According to HSE06 ΔSCF, a Hf atom (bonded to 5 O at 1.94 to 2.16 Å; 2.3 Å from the defect's centre; 1.0 Å into the orthorhombic Hf0.5Zr0.5O2 from the interface) at an O vacancy (charge +2; 0.6 Å into the amorphous SiO2 from the interface) in a stack of o-Hf<sub>0.5</sub>Zr<sub>0.5</sub>O<sub>2</sub>(100) on a-SiO<sub>2</sub> (remark: atoms' shifts narrowly missed their lab check; one small model of the interface; the alloy is an ordered stand-in; includes a wider rearrangement of the stack; atoms move off their sites; the frozen core made Hf's shifts 21% too large in test molecules) has a core-level Hf 4f binding-energy shift (relative to the same atom without the defect) of 0.10 eV.

At the HSE06 ΔSCF level, a Hf atom (bonded to 7 O at 1.96 to 2.43 Å; 1.9 Å from the defect's centre; 4.8 Å into the amorphous HfO2 from the interface) at an O vacancy (charge +2; 3.7 Å into the amorphous HfO2 from the interface) in a stack of bilayer of a-HfO<sub>2</sub> on top of a-InGaZn<sub>4</sub>O<sub>7</sub> (remark: atoms' shifts narrowly missed their lab check; one small model of the interface; includes a wider rearrangement of the stack; atoms move off their sites; the defect has rebonded away from its first site; the frozen core made Hf's shifts 21% too large in test molecules) shows a core-level Hf 4f binding-energy shift (relative to the same atom without the defect) of 0.48 eV.